Computed values

crystal, space group, system, method, remark, result
Ta2MnCuPt12, I4/mmm, -, BEEF-vdW, -, density of states within about 0.4 eV of the Fermi level 0.626 states/eV per atom; spin polarisation near the Fermi level 8.14 %; largest spin moment on one atom 3.982 μB
SiS2, C2, "Al substituting for Si (site 1 of 2), 1 in 16", r2SCAN+SOC, -, calculated widest gap near the Fermi level 2.883 eV; calculated gap between filled and empty levels 0.000 eV
TaCu2Al, P4mm, "(110) slab, 4.0 Å thick", SevenNet-l3i5 (machine-learned potential), -, surface energy 1.67 J/m²
Zr5NbCN5, P4/mmm, "neutral Nb-on-Zr antisite (next to 1 C and 5 N), 48-atom cell", PBEsol, -, density of states within about 0.4 eV of the Fermi level 0.308 states/eV per atom
LaSAt, R-3m, "neutral La interstitial, 24-atom cell", rVV10, -, calculated widest gap near the Fermi level 2.038 eV; calculated gap between filled and empty levels 0.000 eV
Ta3MnGa2C2, P3m1, "Mo substituting for Ta (site 2 of 3), 1 in 12", r²SCAN, -, lattice constant a 3.095 Å; lattice constant c 13.14 Å; mean distance from the doped site to its 3 nearest neighbours 2.160 Å; change in volume per atom -0.381 %
CoPd5, Cmmm, "(100) surface, 5.7 Å film", PBEsol, -, surface energy 1.99 J/m²
Hf2CoNiSi2, R3m, "neutral Co vacancy (V_Co), supercell size: 24 atoms", r2SCAN+rVV10, -, density of states within about 0.4 eV of the Fermi level 0.621 states/eV per atom; spin polarisation near the Fermi level -27.67 %; net spin moment of the cell 2.081 μB; largest spin moment on one atom 0.540 μB
H2MnP2O7, C2/c, "As substituting for P, 1 in 8", PBEsol, -, net spin moment of the cell 20 μB; largest spin moment on one atom 4.253 μB
Ba2SrCa, R3m, "(11-20) surface, 8.3 Å film", r²SCAN, "doubtful: the cells may differ in a second way, such as a distortion that only some of them made, so their differences needn't come from the stated change", density of states within about 0.2 eV of the Fermi level 1.467 states/eV per atom
HfCoGe, P-62c, "neutral Ge antisite on the Co site (Ge_Co) (next to 3 Ge and 6 Hf), supercell size: 36 atoms", r²SCAN, -, density of states within about 0.4 eV of the Fermi level 0.335 states/eV per atom
Ba2AgIn2, C2/m, "(010) surface, 10.4 Å film", HISS, -, calculated band gap 0.00 eV